formula & case & functional & remark & lowest segregation energy, referenced to a substitutional site in bulk Ru (negative values favour segregation) [eV] \\
\hline
Si at the Σ7 (21-30)[0001] symmetric tilt grain boundary in hcp Ru & one solute atom per 0.61 nm² & r2SCAN & this method missed its lab check & -1.37 \\